{"compound": "Ir4BaSi4", "space_group": "I4/m", "method": "r²SCAN", "N(E) within ~0.2 eV of EF [states/eV per atom]": 0.298}
{"compound": "InCuTeS", "space_group": "Cc", "method": "HSE", "avg. distance from S to its 4 NNs [Å]": 2.430, "avg. distance from Te to its 4 NNs [Å]": 2.709}